CH2I2 [Fmm2]; r²SCAN+D4; atomic volume 22.5 Å3/atom
Er7Ru2Po2 [Imm2, No. 44]; r²SCAN; D_calc 10.13 g/cm3; decomposition energy ΔE_d (compound minus competing phases) -12 meV atom⁻¹; density of states at the Fermi level 0.52 per eV per atom
KV2P2 [I4/mmm, No. 139]; r²SCAN; calculated band gap E_g 0.00 eV
Cs2Ag2F9 [C2/m, No. 12]; r²SCAN; atomic volume 20.1 Å3/atom
CsKAu2S4 [P4/mbm, No. 127]; HSE06; calculated direct gap E_g^dir 2.48 eV
paraelectric hexagonal MnScO3; r²SCAN+U; atomic volume 11.1 Å3/atom
Hf6Pd7Al16 [Fm-3m, No. 225]; r²SCAN; net magnetic moment μ 0.00 μ_B/atom
U4Al2C3 [P4/mmm, No. 123]; PBE; atomic volume 17.1 Å3/atom